DFT results

| formula | system | functional | work function Φ [eV] |
|---|---|---|---|
| TaPt2 | (001) film, ~8 Å thick ({11-20} of the parent hexagonal lattice), outermost Ta replaced by Nb | PBEsol+D3(BJ)-ATM | 4.17 |